First-principles data

r2SCAN run on Sr2GeS8O28 (space group #14) finished: electron band mass = 8.20 m_e
r2SCAN run on NaZn2GaS4 (space group I-42m) finished: energy above the convex hull = 48 meV/atom, cohesion energy = 3.34 eV per atom, ρ_calc = 3.44 g cm⁻³